Au$_{3}$GaSn (space group P2$_{1}$/m) was studied in AM05, where its calculated band gap equals 0.00 eV.

A thin film exposing the (0001) face of Ag$_{3}$Au$_{2}$ (approx. thickness: 12 Å, orientation: {111} (parent cubic basis), substitution: Pd for outermost Ag) was studied in HSE06, where its calculated band gap equals 0.00 eV.

Within r2SCAN, a (10$\bar{1}$0)-oriented AuBi surface (space group P6$_{3}$/mmc) (d$_{slab}$ = 11.9 Å) is found to have a calculated band gap of 0.00 eV.

Within HSE06, the (110) surface of In2SbSe (space group P4/mmm) (5.9 Å film) is found to have a calculated band gap of 0.00 eV.